Task: estimate the LAK result for Pt (space group Fm-3m) (remark: doubtful).
Answer: density of electronic states g(E) within roughly 0.4 eV on either side of the Fermi level 1.406 states/eV per atom